Calculated properties

Compound	Space group	Method	Remark	Result
B4O5F2	C2/m, No. 12	r²SCAN+rVV10	has imaginary modes	phonon ω_min (imaginary modes negative) -57 cm^-1; largest phonon frequency in the Brillouin zone 1617 cm^-1; highest zone-centre LO frequency 1617 cm^-1
Cu2Te2Se5	C2/m, No. 12	r²SCAN+rVV10	has imaginary modes	phonon ω_min (imaginary modes negative) -52 cm^-1
Ti2Si2O7	C2/m, No. 12	r²SCAN+U	has imaginary modes	phonon ω_min (imaginary modes negative) -149 cm^-1; largest phonon frequency in the Brillouin zone 1237 cm^-1; highest zone-centre LO frequency 1237 cm^-1
lead disulfide	Pa-3, No. 205	r²SCAN+rVV10	has imaginary modes	phonon ω_min (imaginary modes negative) -17 cm^-1; largest phonon frequency in the Brillouin zone 489 cm^-1
sodium potassium fluorosilicate	Pnma, No. 62	r2SCAN	has imaginary modes	phonon ω_min (imaginary modes negative) -53 cm^-1; largest phonon frequency in the Brillouin zone 826 cm^-1; highest zone-centre LO frequency 826 cm^-1
CuInHfTe3	Cmcm, No. 63	r²SCAN+rVV10	has imaginary modes	phonon ω_min (imaginary modes negative) -13 cm^-1
ZnGeF6	Fm-3m	r2SCAN	has imaginary modes	phonon ω_min (imaginary modes negative) -72 cm^-1; largest phonon frequency in the Brillouin zone 718 cm^-1; highest zone-centre LO frequency 706 cm^-1
Ca19Ag8N7	Fm-3m, No. 225	r2SCAN	has imaginary modes	phonon ω_min (imaginary modes negative) -35 cm^-1; largest phonon frequency in the Brillouin zone 521 cm^-1